Calculated properties

Calculations on the gas-phase reaction MoCp2H2 + H2 → MoCpH3 + CpH with CCSD(T)//PBE0-D3(BJ) (remark: not checked against measurements; a ground state's spin is unsure) yield an enthalpy of reaction at 298 K of 349.6 kJ mol⁻¹.
Calculations on the gas-phase reaction CH2CHNH2 → CH2CH + NH2 with rev-vdW-DF2//PBE0-D3(BJ) (remark: not checked against measurements) yield an enthalpy of reaction at 298 K of 434.2 kJ mol⁻¹.
Calculations on the gas-phase reaction AlMe2(OtBu) → AlMe2(OH) + Me2C=CH2 with PBE0-D3(BJ) (remark: not checked against measurements) yield an enthalpy of reaction at 298 K of 62.8 kJ mol⁻¹ and a reaction entropy at a temperature of 298 K and a pressure of 1 bar of 180 J/(mol K).
Calculations on the gas-phase reaction La(OiPr)3 → LaH(OiPr)2 + Me2CO with PBE0-D3(BJ) (remark: not checked against measurements) yield an enthalpy of reaction at 298 K of 233.7 kJ mol⁻¹ and a reaction entropy at a temperature of 298 K and a pressure of 1 bar of 177 J/(mol K).
Calculations on the gas-phase ligand exchange Al(CH3)2Cl + AlI3 → Al(CH3)ClI + Al(CH3)I2 with PBE0-D3(BJ)//ωB97X-D3(BJ) (remark: not checked against measurements) yield a ΔH_rxn at 298 K of -12.0 kJ mol⁻¹.
Calculations on the gas-phase reaction WF6 + H2O → WF5(OH) + HF with ωB97M-V//PBE0-D3(BJ) (remark: not checked against measurements) yield an enthalpy of reaction at 298 K of 18.3 kJ mol⁻¹, a ΔG (298 K, 1 bar) of 12 kJ mol⁻¹, a ΔG (500 K, 1 bar) of 7 kJ mol⁻¹ and a ΔG (700 K, 1 bar) of 2 kJ mol⁻¹.
With ωB97M(2)//PBE0-D3(BJ), we obtain for the gas-phase reaction WCl4 + H2 → WHCl3 + HCl (remark: not checked against measurements) an enthalpy of reaction at 298 K of 94.1 kJ mol⁻¹.
Calculations on the formation of PtH(OH)Cl2(CO)2 from PtCl2(CO)2 and H2O by gas-phase oxidative addition with ωB97M-V//ωB97X-D3(BJ) (remark: this method missed its lab check on transition metals' reaction enthalpies) yield a ΔH_rxn at 298 K of 190.3 kJ mol⁻¹, a free enthalpy of reaction ΔrG at 100 °C and 1 bar of 240.4 kJ mol⁻¹, a free enthalpy of reaction ΔrG at 200 °C and 1 bar of 254.1 kJ mol⁻¹, a free enthalpy of reaction ΔrG at 300 °C and 1 bar of 267.5 kJ mol⁻¹ and a free enthalpy of reaction ΔrG at 400 °C and 1 bar of 280.8 kJ mol⁻¹.
Calculations on the gas-phase reaction SiH3Me + NH3 → SiH2Me(NH2) + H2 with CCSD(T)//PBE0-D3(BJ) yield an enthalpy of reaction at 298 K of -37.6 kJ mol⁻¹.
With ωB97M-V//PBE0-D3(BJ), we obtain for the gas-phase reaction SiH3Cl → SiHCl + H2 an enthalpy of reaction at 298 K of 191.5 kJ mol⁻¹, a ΔG (298 K, 1 bar) of 152 kJ mol⁻¹, a ΔG (500 K, 1 bar) of 125 kJ mol⁻¹ and a ΔG (700 K, 1 bar) of 97 kJ mol⁻¹.
Calculations on the gas-phase reaction TiH4 + HF → TiH3F + H2 with CCSD(T)//PBE0-D3(BJ) (remark: not checked against measurements) yield an enthalpy of reaction at 298 K of -236.0 kJ mol⁻¹.
Calculations on the gas-phase reaction WH2Cp2 → WHCp2 + H with rev-vdW-DF2//PBE0-D3(BJ) (remark: not checked against measurements) yield an enthalpy of reaction at 298 K of 318.9 kJ mol⁻¹.
With CCSD(T)//PBE0-D3(BJ), we obtain for the gas-phase reaction Ru(allyl)2(CO)2 + NH3 → Ru(allyl)(NH2)(CO)2 + propene (remark: not checked against measurements) an enthalpy of reaction at 298 K of 89.2 kJ mol⁻¹.
With ωB97M-V//PBE0-D3(BJ), we obtain for the gas-phase reaction SiH3N(C(CH3)(NCH(CH3)2))(CH(CH3)2) → SiHN(C(CH3)(NCH(CH3)2))(CH(CH3)2) + H2 (remark: not checked against measurements) an enthalpy of reaction at 298 K of 103.4 kJ mol⁻¹.
With r²SCAN-D4//PBE0-D3(BJ), we obtain for the gas-phase reaction Ru(dmpd)2 → Ru(dmpd) + dmpd (dmpd: 2,4-dimethylpentadienyl) (remark: not checked against measurements) an enthalpy of reaction at 298 K of 431.4 kJ mol⁻¹.
With r²SCAN-D4//PBE0-D3(BJ), we obtain for the gas-phase reaction Mo(N(CH3)2)4 → Mo(N(CH3)2)3 + N(CH3)2 (remark: not checked against measurements) an enthalpy of reaction at 298 K of 268.5 kJ mol⁻¹.
Calculations on the gas-phase ligand exchange ZnCl2 + SiH2Cl2 → ZnHCl + SiHCl3 with PBE0-D3(BJ)//ωB97X-D3(BJ) (remark: not checked against measurements) yield a ΔH_rxn at 298 K of 16.5 kJ mol⁻¹.
Calculations on the Ga(CH2)(CH3)2 + HCl abstraction channel of the gas-phase Cl + Ga(CH3)3 reaction with PW6B95-D3(BJ)//ωB97X-D3(BJ) yield a ΔH_rxn at 298 K of -15.1 kJ mol⁻¹.
Calculations on the gas-phase reaction Al(CH3)2Cp → Al(CH3) + cyclo[CH(CH3)CHCHCHCH] with optB88-vdW//PBE0-D3(BJ) (remark: not checked against measurements) yield an enthalpy of reaction at 298 K of 210.8 kJ mol⁻¹.
Calculations on the gas-phase reaction Nb(NtBu)H(NEt2)2 → Nb(NtBu)(NEt2) + HNEt2 with ωB97M(2)//PBE0-D3(BJ) (remark: not checked against measurements; a ground state's spin is unsure) yield an enthalpy of reaction at 298 K of 318.6 kJ mol⁻¹.
Calculations on InCl3 + SiCl2 → In(SiCl3)Cl2 (insertion, gas phase) with r²SCAN-D4//ωB97X-D3(BJ) yield a ΔH_rxn at 298 K of -179.2 kJ mol⁻¹.
With CCSD(T)//PBE0-D3(BJ), we obtain for the gas-phase reaction Al(CH3CH(CH2)CH3)Cl2 → Al(CH3)Cl2 + CH3CHCH2 (remark: not checked against measurements) an enthalpy of reaction at 298 K of 77.6 kJ mol⁻¹.
With PBE0-D3(BJ), we obtain for the gas-phase reaction NbI3 → NbI2 + I (remark: not checked against measurements) an enthalpy of reaction at 298 K of 284.0 kJ mol⁻¹ and an entropy change on reaction at a temperature of 298 K and a pressure of 1 bar of 120 J/(mol K).
Calculations on the gas-phase addition OsO4 + H2O → OsO3(OH)2 with r²SCAN-D4//ωB97X-D3(BJ) (remark: not checked against measurements) yield a ΔH_rxn at 298 K of 59.8 kJ mol⁻¹.
Calculations on the gas-phase reaction ZrCp2Me2 + HF → ZrCp2MeF + CH4 with CCSD(T)//PBE0-D3(BJ) (remark: not checked against measurements) yield an enthalpy of reaction at 298 K of -208.2 kJ mol⁻¹.
Calculations on the gas-phase ligand-exchange reaction WOCl4 + SiH2I2 → WOCl3I + SiH2ClI with ωB97M-V//ωB97X-D3(BJ) (remark: not checked against measurements) yield a ΔH_rxn at 298 K of -3.4 kJ mol⁻¹, a free enthalpy of reaction ΔrG at 100 °C and 1 bar of -10.0 kJ mol⁻¹, a free enthalpy of reaction ΔrG at 200 °C and 1 bar of -11.8 kJ mol⁻¹, a free enthalpy of reaction ΔrG at 300 °C and 1 bar of -13.5 kJ mol⁻¹ and a free enthalpy of reaction ΔrG at 400 °C and 1 bar of -15.3 kJ mol⁻¹.
With ωB97M-V//PBE0-D3(BJ), we obtain for the gas-phase reaction WBr3 → WBr2 + Br (remark: not checked against measurements; a ground state's spin is unsure) an enthalpy of reaction at 298 K of 354.2 kJ mol⁻¹.
Calculations on the gas-phase reaction AlH2(hmds) → AlH + SiMe3(NHSiMe3) (hmds: bis(trimethylsilyl)amido) with CCSD(T)//PBE0-D3(BJ) (remark: not checked against measurements) yield an enthalpy of reaction at 298 K of 211.6 kJ mol⁻¹.
With r²SCAN-D4//PBE0-D3(BJ), we obtain for the gas-phase reaction Ru(cymene)(tmm) → Ru(tmm) + cymene (cymene: p-cymene, tmm: trimethylenemethane) (remark: not checked against measurements) an enthalpy of reaction at 298 K of 308.7 kJ mol⁻¹.
Calculations on the gas-phase reaction Rh(CH2CHCH2)3 → Rh(CH2CHCH2) + CH2CHCH2CH2CHCH2 with r²SCAN+rVV10//PBE0-D3(BJ) (remark: not checked against measurements) yield an enthalpy of reaction at 298 K of 260.4 kJ mol⁻¹.
With ωB97M-V//ωB97X-D3(BJ), we obtain for the gas-phase ligand-exchange reaction WCl6 + BH3 → WHCl5 + BH2Cl (remark: not checked against measurements) a ΔH_rxn at 298 K of -31.7 kJ mol⁻¹, a free enthalpy of reaction ΔrG at 100 °C and 1 bar of -49.4 kJ mol⁻¹, a free enthalpy of reaction ΔrG at 200 °C and 1 bar of -54.1 kJ mol⁻¹, a free enthalpy of reaction ΔrG at 300 °C and 1 bar of -58.7 kJ mol⁻¹ and a free enthalpy of reaction ΔrG at 400 °C and 1 bar of -63.3 kJ mol⁻¹.
With PBE0-D3(BJ), we obtain for the gas-phase reaction SiH3(NEt2) → SiH2 + HNEt2 (remark: not checked against measurements) an enthalpy of reaction at 298 K of 274.0 kJ mol⁻¹ and a reaction entropy at a temperature of 298 K and a pressure of 1 bar of 152 J/(mol K).